formula & space group & theory & remark & result \\
\hline
RhCuNb$_{2}$ & C2/m & vdW-DF3-opt2 & - & average DOS within approximately ±0.4 eV of the Fermi level 0.781 states/eV per atom; energy relative to the composition-weighted average of NbRh and NbCu in their P2/m forms -24.71 meV atom⁻¹ \\
ordered Mg$_{0.5}$Cd$_{0.5}$PtIn & P$\bar{4}$m2 & HSE06 hybrid DFT & without LO-TO splitting & top zone-centre optical mode 240 cm⁻¹ \\
Co$_{2}$NiFeZr$_{8}$ & P422 & r2SCAN+rVV10 & - & average DOS within approximately ±0.4 eV of the Fermi level 1.054 states/eV per atom \\
GdSH & P6$_{3}$/mmc & r2SCAN meta-GGA & - & K$_{0}$ 93 GPa \\